Calculated properties

LDA predicts that HfGaAl2 in Fmmm has an electronic density of states near the Fermi level (within about 0.4 eV) of 0.310 states/eV per atom.

LDA+U predicts that orthorhombic LiFeF4 (lithium iron fluoride) in Cmmm, orthorhombic (uniaxial strain ∥ [100]: +1.6%, transverse dimensions constant) has a net magnetic moment μ of 0.00 μB/atom.